Calculated properties

Si(100)-(2×1), with one H on each dimer atom, those unreacted Si-H bonds that were held in place (5 per cell) around the step Si-H* + Hf(NEtMe)4 → Si-Hf(NEtMe)3* + HNEtMe, 1.2 nm² cell; finite-field PBEsol (remark: not checked against measurements; the product may have lower forms; each bond is taken as a local mode); summed infrared intensity of their stretches (after the step, field normal to the surface): 50 km/mol
α-Ga2O3 (R-3c) with Hf on 3.12% of the Ga sites (1.3×10²¹ cm⁻³), periodic array of neutral dopants, at the undoped r2SCAN lattice, no spin-orbit coupling; r2SCAN (remark: not checked against measurements); Fermi level above the conduction band edge (undoped host with as many electrons in rigid bands): 1.280 eV; density of states at the Fermi level (undoped host with as many electrons in rigid bands): 2e+21 per eV per cm³
Janus MoSSe homobilayer with atomic sequence Se-Mo-S-S-Mo-Se and stacking sequence AbA BcB from bottom to top, vertical pressure P_z = 4 GPa, site labels in bottom-up order, uppercase anions; HSE06 on r²SCAN+rVV10 geometries (remark: not checked against measurements); calculated band gap: 1.02 eV
monoclinic hafnium oxide, silicon at the hafnium position neighboring interstitial hydrogen, net magnetization 0 μB (q = +1), 1 μB (q = 0); HSE06 (remark: one charge is never the lowest (negative U); such energies were too low in their lab check); vertical photoionization energy (electron release from charge 0): 4.12 eV
H_i defect in amorphous In-W-Zn oxide, cation ratio In:W:Zn = 3:1:2, realization no. 1 of the 155-atom cell, electron chemical potential at the CBM, atomic reference ½H2; HISS (remark: a learned potential made the glass; not checked against measurements); formation energy at the most stable site (charge +1): -0.18 eV; formation energy at the most stable site (charge -1, counting only the hydride at -1): -0.36 eV; formation energy at the most stable site (charge -1, as a hydroxyl beside two trapped electrons): -0.55 eV
alpha-quartz germanium dioxide, fluorine at the oxygen position neighboring silicon at the germanium position, charge 0, spin 1/2, about C1 symmetry, nucleus: Ge with 3 O at 1.77 to 1.78 Å, with the most spin; r²SCAN on HSE06 geometries (remark: this charge is never the stable one); quadrupole coupling eQVzz/h of ⁷³Ge: -9.40 MHz; net spin on the atom (in its Voronoi cell): 0.485 electrons
InGaZnO4 (R3m) with [Ti_In] = 4.9×10²⁰ cm⁻³ (4% of all In sites), periodically doped crystal, Ga and Zn segregated by layer, neutral dopants, cell held at the pristine r2SCAN size and shape, no spin-orbit interaction; TASK on r²SCAN geometries (remark: not checked against measurements; one dopant per cell can't show mixed charge states; dopant states pin the Fermi level, so the carrier count is an estimate); number of free electrons per dopant: 0.84
an N vacancy with added 2 F near the interface of Si3N4 on the polar faces of GaN, 1.4 Å into the GaN from interface 1, the Ga face, (0001), of GaN against Si3N4; r2SCAN (remark: one site in one model; the defect moves or rebonds away from this site; not checked against measurements); binding energy (positive if bound) relative to 2 free F atoms (charge +1 before and after): 9.24 eV; binding energy (positive if bound) relative to 2 free F atoms (Fermi level at the VBM of GaN): 9.24 eV; binding energy (positive if bound) relative to 2 free F atoms (Fermi level at mid-gap of GaN): 9.25 eV; binding energy (positive if bound) relative to 2 free F atoms (Fermi level at the CBM of GaN): 9.24 eV
amorphous In-Ga-Zn oxide (In:Ga:Zn = 3:1:2), O atom (neighbours Ga at 1.90 Å (which has 4 O), Zn at 1.94 Å (4 O), Ga at 2.13 Å (5 O), Ga at 2.30 Å (4 O); 2.84 Å from the defect) at an O vacancy with one H 2.7 Å away (charge 0; as H on metal; the missing O was bonded to 1 In, 1 Ga and 2 Zn; the metals nearest to the vacant site are Ga at 1.7 Å, In at 2.0 Å, Zn at 2.8 Å, Zn at 3.0 Å and Zn at 3.0 Å); HSE06 on r²SCAN geometries (remark: not checked against measurements; a learned potential made the glass; it may ionize in a larger cell; this form is never the stable one in HSE06); isotropic ¹⁷O hyperfine coupling: -33.3 MHz; principal ¹⁷O hyperfine value (smallest in size): -22.4 MHz; principal ¹⁷O hyperfine value (middle in size): -22.5 MHz; principal ¹⁷O hyperfine value (largest in size): -55.1 MHz
reaction Mo(PhMe)2(g) + chd(g) → Mo(s) + cyclo[CH2CH2CH2CH2CHCH](g) + 7/3 C6H6(g), chd: 1,3-cyclohexadiene; CCSD(T) with measured sublimation enthalpies; reaction enthalpy at 298 K: -1.69 eV
the reaction CH3CH(CH3)NH2* → CH3CH(CH3)NH* + H* on Al/Cu-terminated η2-CuAl(001) (axes b < c < a); harmonic transition-state theory on rev-vdW-DF2 (remark: this method missed its lab check on barriers); log10 of the forward rate constant in s⁻¹ (200 °C): 4.2; log10 of the forward rate constant in s⁻¹ (300 °C): 5.7; log10 of the forward rate constant in s⁻¹ (400 °C): 6.8; log10 of the backward rate constant in s⁻¹ (300 °C, per site at unit coverages): 2.6; log10 of the reaction probability per collision from the gas (300 °C): -0.1
Ni(iPr-amd)2* → Ni(CH3CH(CH3)NC(CH3)NC(CH3)CH3)(iPr-amd)* + H* on Al/Ni-terminated NiAl(110) precovered with 1.8 CH3CH(CH2)CH3 per 100 Å², 1.64 nm² cell, iPr-amd: N,N'-diisopropylacetamidinate; harmonic transition-state theory on RPBE//rev-vdW-DF2 (remark: may be too fast, as any rise to the separated fragments isn't counted; the reactant is unbound in this method, so this means little); log10 of the forward rate constant in s⁻¹ (200 °C): 4.7; log10 of the forward rate constant in s⁻¹ (300 °C): 6.3; log10 of the forward rate constant in s⁻¹ (400 °C): 7.5